Calculated properties

Task: estimate the r2SCAN result for AgGeTaO5 (C2/c).
Answer: calculated smallest valence-to-conduction band gap at the same k-point 2.794 eV

Q: What does MACE-MPA-0 (machine-learned potential) give for Al1 N7 Sc5 Y1 (R3m, no. 160)?
A: The Hill-averaged shear modulus G_H is 140.0 GPa, the E_VRH is 337.4 GPa, the elastic stiffness coefficient c11 is 381.4 GPa, the elastic stiffness coefficient c12 is 105.4 GPa, the elastic stiffness coefficient c13 is 81.07 GPa and the elastic stiffness coefficient c33 is 418.7 GPa.

Task: estimate the PBEsol result for P2 Ti1 Y1 (R-3m, no. 166).
Answer: cell volume per atom 18.1 Å^3/atom

Q: What does HSE06+D3(BJ) give for Ga3 In1 Se2 Te2 (R3m, no. 160) (+0.5% biaxial strain in the (0001) plane)?
A: The calculated energy band gap is 0.73 eV.

Q: What does PBEsol give for In2 Se1 Sn1 (I-42d, no. 122)?
A: The ΔH_f is -0.17 eV per atom.

Q: What does vdW-DF2 give for B2 TiRu (Pm-3m) (+6.75% shear strain between [001] and [110])?
A: The density of states within about 0.2 eV of the Fermi energy is 0.304 states/eV per atom, the Fermi velocity averaged over the Fermi surface is 6.344 10⁵ m/s, the energy difference ΔE with respect to the unstrained lattice is 15.67 meV atom⁻¹ and the shear stress τ is 4.862 GPa.

Task: estimate the r2SCAN result for ZrWMo (I4mm).
Answer: density ρ 11.63 g/cm3, mean nearest-neighbor separation 2.762 Å, a-axis lattice constant 3.227 Å, c 10.18 Å and mean distance d_avg of the 13 nearest atoms from the W site 2.973 Å

Q: What does r2SCAN+D3(BJ) give for ZrTeSe4 (C2/m)?
A: The electron band mass is 0.16 m₀.